{"compound": "V_O at the 180° (100) DW in polar o-phase ZrO₂ (Pca2_1)", "system": "with the tetragonal pattern kept and the polar layers in register, charge 0, defect at (0.25, 0.75, 0.25) of the non-polar parent's cell, 3-fold O site, one defect per 51 Å² of wall, wall moving with oxygen staying in its cation tetrahedron", "method": "HSE06 on r2SCAN+rVV10 geometries", "remark": "not checked against measurements; the wall slides freely from some places; the fixed cell favours places midway through a step; depends on the cell's width", "overall energy barrier for the domain wall to pass the defect, easier direction [eV]": 0.338, "ΔE_barrier for the DW to pass the defect, overall, harder direction [eV]": 0.343}
{"compound": "4H-SiC", "space_group": "P63mc", "system": "Se on Si's site next to a vacancy of Si, in the lowest form on its migration path", "method": "PBEsol", "remark": "a rival form or path lies close; the supercell may bias an open shell's anisotropy; not checked against measurements", "algebraically smallest eigenvalue of P_ij, the elastic dipole tensor, in the +1 charge state with E_F at the valence-band edge (positive if the crystal expands) [eV]": -23.5, "middle eigenvalue of the elastic dipole tensor, charge state +1, E_F at the valence band maximum (positive for lattice expansion) [eV]": -4.6, "largest eigenvalue of the defect force-dipole tensor at charge +1, with the Fermi level at the valence band edge (positive when the defect expands the lattice) [eV]": 3.9}
{"compound": "clean W(110)", "system": "reaction [C8H19O3P]* + Mo(CO)6 → [C8H19O3P]Mo(CO)5* + CO at a full inhibitor layer of octylphosphonic acid (bound by OctPO3H2 → PC8H18O3* + ½ H2; 5.4 per nm²), 1.48 nm² cell, gas at 10 Pa", "method": "transition-state theory on rev-vdW-DF2//r2SCAN+rVV10", "remark": "not checked against measurements; from a constrained structure, not a true saddle; with estimated vibrations", "Arrhenius activation energy for reaction from the adsorbed state (250 °C) [eV]": 7.22, "log10 of the surface reaction rate constant relative to the adsorbed state, k in s⁻¹, T = 250 °C": -59.5, "log10 of the reaction probability per surface collision at 250 °C": -72.5}
{"compound": "gaseous PbMe2", "system": "name: dimethyllead", "method": "ωB97M-V//ωB97X-D3(BJ)", "Pb 6p character of the excess-electron orbital in the relaxed anion [%]": 96, "excess-electron orbital RMS radius (optimised anion) [Å]": 2.3}
{"compound": "clean Ru(0001)", "system": "reaction OMe* → H2C=O* + H* (ligand's decomposition on a metal; following MeOH → OMe* + H), 1.01 nm² cell", "method": "r2SCAN+rVV10", "Bader charge of reacting C (TS) [e]": 0.43, "Bader charge of reacting O (TS) [e]": -1.03, "Bader charge of reacting H (TS) [e]": -0.04}
{"compound": "HCl-modified H:Si(100)-(2×1) (3.4 added HCl/nm², originally one H per dimer atom)", "system": "recoil ejection of Cl from the surface, kick along the outward normal to the Cl atom, which has 1 Cl-Si bond to the surface and is outermost, 1.18 nm² cell at 0 K", "method": "r2SCAN", "remark": "Bader's method divides the host's own bonds unreliably", "avg. Bader charge (bonded Si neighbors, pre-kick) [e]": 1.88}
{"compound": "A7 P", "method": "PBEsol + Boltzmann transport with electron-phonon scattering", "remark": "the same calculation in r2SCAN missed its lab check on Hall coefficients for a constant mean free path; without dispersion, so weakly bound layers or chains may lie too far apart", "ordinary Hall coefficient R_0 at 295 K in a weak field parallel to a (negative for electron-like carriers) [×10⁻¹⁰ m³/C]": 12.9, "low-field ordinary R_H (295 K, H ∥ c) [×10⁻¹⁰ m³/C]": -0.293, "ordinary Hall effect (OHE) coefficient averaged over orientations at 295 K (weak field, negative for electrons) [×10⁻¹⁰ m³/C]": 8.48, "295 K Hall mobility calculated from directional means (phonon scattering only) [cm2/V·s]": 32}
{"compound": "a 5-layer stack of BN in Ab Ca Ab Bc Cb stacking", "system": "sites lettered from the bottom, anions in capitals", "method": "r2SCAN+rVV10", "remark": "not checked against measurements", "E_CBM at M w.r.t. the vacuum above the top surface [eV]": -1.188, "layer 1 character of the conduction-band minimum (bottom layer = 1) [%]": 1, "layer 2 character of the conduction-band minimum (bottom layer = 1) [%]": 7, "layer 3 character of the conduction-band minimum (bottom layer = 1) [%]": 23, "layer 4 character of the conduction-band minimum (bottom layer = 1) [%]": 45, "layer 5 character of the conduction-band minimum (bottom layer = 1) [%]": 23}
{"compound": "β-phase Ga₂O₃ (C2/m) at a doping level of 1.6×10²¹ cm⁻³ (Ta substituting for 4.17% of the Ga atoms)", "system": "periodic array of neutral dopants, site beside 6 O, at the undoped r2SCAN lattice, no spin-orbit coupling", "method": "TASK on r2SCAN geometries", "remark": "not checked against measurements; dopant states pin the Fermi level, so the carrier count is an estimate", "mean energy of the minority-spin Ta d level in the conduction band (above the valence band edge) [eV]": 6.61, "bottom of the minority-spin Ta d level in the conduction band (above the valence band edge) [eV]": 6.32, "top of the minority-spin Ta d level in the conduction band (above the valence band edge) [eV]": 6.99, "fractional occupation of the conduction-band Ta d level in the minority spin channel [%]": 0.0, "share on Ta of the minority-spin Ta d level in the conduction band [%]": 62}
{"compound": "fluorinated m-HfO₂(1̄11) at a coverage of 18.3 F atoms nm⁻²", "system": "surface Hf atom (bonded to 3 O and 5 F, and to N of the adsorbate; 1.6 Å below the adsorbate-free surface's top heavy atom) beside intact adsorbed Hf(NMe2)4, coverage 0.76 per nm²", "method": "r2SCAN ΔSCF on r2SCAN+rVV10 geometries", "remark": "its lab check passed, but had no case like this; the surface is metastable, as it has a lower form; its calibration, in a metal, may not carry over; a bond of the surface opens; less sure for a transition metal in a compound", "Hf 4f7/2 binding energy (referenced to the vacuum level of the adsorbate-free surface, calibrated to one measured line) [eV]": 25.10}
{"compound": "low quartz (SiO₂)", "system": "F–S complex (Fᵢ–S(O)), charge 0, C1 symmetry", "method": "HSE06 at r2SCAN's lattice", "length of the defect's F-Si bond [Å]": 1.594}
{"compound": "Br⁻ production by DEA to gas-phase WOBr₃ with WOBr₂ as the neutral fragment", "method": "ωB97M-V//ωB97X-D3(BJ)", "remark": "not checked against measurements; a ground state's spin is unsure", "reaction threshold energy from thermochemistry at 0 K [eV]": -0.19}